Calculated properties

ordered ScTe0.75Se0.25 [Cmmm], (010) face, Sc2TeSe termination above Sc
functional: r2SCAN
work function: 3.10 eV

In3Ru [P4_2/mnm], (100) face, half a layer of In termination above RuIn2
functional: r2SCAN
work function: 4.10 eV

Er2Mg2Ru [I4/mmm], (101) face, half a layer of Ru termination above Mg
functional: r2SCAN
work function: 3.51 eV

Ge2NiSr [Cmcm], (010) face, Ge termination above Sr
functional: r2SCAN
work function: 3.81 eV

Au3Ca2Y [Cmmm], (110) face, Ca termination above Au and Y
functional: r2SCAN
work function: 2.95 eV

InTi2V [P4/mmm], (001) face, Ti termination above V
functional: r2SCAN
work function: 3.49 eV

CaV4O8 [Cm], (001) surface, ending in O over V, O, O and Ca
functional: r2SCAN
work function: 4.68 eV

CrMn4V3 [P4/mmm], (001) face, Cr termination above Mn
functional: r2SCAN
work function: 3.67 eV